Calculated properties

- monoclinic CrTeSe₄ [P2/m]: rev-vdW-DF2 density of states within about 0.4 eV of the Fermi level 0.349 states/eV per atom, spin polarisation near the Fermi level 49.98 %, largest spin moment on one atom 2.565 μB, energy of mixing from TeSe2 and CrSe2 in the P-3m1 structure 16.31 meV/atom
- tetragonal Lu₂Si₂O₇ (lutetium pyrosilicate) [P4₁2₁2], neutral missing O atom (site 4 of 4), 44-atom cell: HSE06 mean outward shift of the defect site's first shell of neighbours -0.230 Å, largest shift of a host atom 0.242 Å